Simulation summary

When TaAlPb2O6 in No. 123 (+1% biaxial strain parallel to (001), zero out-of-plane strain) is calculated with GGA-PBEsol, the calculated bandgap is 1.53 eV.
We ran rev-vdW-DF2 on MoWP2I2 in No. 26 (biaxial ε∥ = -3%, (010) plane) and found that its V/N is 21.1 Å^3/atom.
When cubic K2TeCl6 is calculated with B3LYP, the calculated minimum direct energy gap is 3.906 eV.
We ran r²SCAN on cubic perovskite SnPbO3 (remark: without LO-TO splitting) and found that its highest Γ-point phonon frequency is 692 cm-1.
When SnZrSe4 in No. 10 is calculated with PBE+D3(BJ), the density of states at the Fermi energy is 0.249 states/eV per atom, the G_VRH is 17.11 GPa and the Hill-averaged Young's modulus is 44.20 GPa.
We ran r²SCAN on SnIn2CuO6 in No. 187 (biaxial ε∥ = -1%, (0001) plane) and found that its magnetic moment per atom is 0.13 μB/atom.
We ran SevenNet-l3i5+D3(BJ) (machine-learned potential) on Bi2Sb4SeTe8 in No. 8 and found that its lowest zone-center optical phonon frequency (negative if imaginary) is 31.88 cm-1.
When GaMo2C MAX phase (biaxial ε∥ = +1.5%, (0001) plane) is calculated with GGA-PBEsol, the ε⊥ (normal to the (0001) plane) is -1.690 %.
When NbTa3N4O4 in No. 8 is calculated with GGA-PBEsol (remark: doubtful), the electron effective mass is 0.90 mₑ.
We ran HSE06+D3(BJ) on HgCdSeTe in No. 160 (biaxial ε∥ = +3%, (0001) plane) and found that its calculated bandgap is 0.33 eV.
When ZrNbO4 in P-4m2 is calculated with GGA-PBEsol, the heat of formation is -2.99 eV per atom.
When Sc2Co3Pd3 in P63/mmc is calculated with GGA-PBE, the cell parameter a is 5.499 Å and the lattice parameter c is 9.008 Å.